First-principles data

Compound; Symmetry; Case; Theory; Remark; Result
epsilon-indium(III) sulfide; -; (10-11) facet, film 8.2 angstroms in thickness; WC; -; ionization energy 6.7 eV
Mg3HgF8; P2/m; -; GLLB-SC; -; calculated band gap 5.4 eV
ordered Zr0.5Ti0.5Si; Pmn2_1, no. 31; point defect Hf_Zr, ε_biaxial = -3%, strain plane (001) in the ordered-cell basis, Hf doping level 12.5%; PBE; -; "lattice constant a 3.616 Å; lattice constant b 6.568 Å; lattice constant c 5.263 Å; mean distance from the doped site to its 7 nearest neighbours 2.739 Å; change in volume per atom -0.054 %"
W2Nb2C3; I4/mmm; neutral C vacancy (next to 4 Nb and 2 W), 35-atom cell; PBEsol; -; density of states within about 0.4 eV of the Fermi level 0.474 states/eV per atom
Sc3B2Al3N8; Pm, no. 6; -; WC; doubtful: it includes the strain energy of another functional's geometry; formation energy -1.2 eV/atom
CsKS; F-43m; (110) surface, 5.5 Å film; r²SCAN; -; ionization energy 3.1 eV
fcc ruthenium metal; -; (111) facet, film 11.0 angstroms in thickness; PBE; -; "mean distance to the nearest neighbour 2.627 Å; distance between the film's outermost nuclei 8.639 Å; shortest distance between two atoms 2.611 Å"
Li4GeS3O; Cmc2_1, no. 36; -; vdW-DF; -; formation energy -1.4 eV/atom
rock-salt MgS; Fm-3m; (001) surface, 10.4 Å film; HSE06@PBE; -; calculated band gap 4.0 eV
Al2CTe; R3m; (11-20) surface, 3.6 Å film; PBEsol; -; ionization energy 5.1 eV
Ga2Al2P3As; R3m, no. 160; neutral point defect V_Al (next to 3 As and 1 P), 32-atom host supercell; LDA; doubtful; "net spin moment of the cell 0.170 μB; largest spin moment on one atom 0.033 μB"
Nb3CP2; R32; neutral C-on-P antisite, 24-atom cell, from the pure elements; PBEsol; -; formation energy 2.0 eV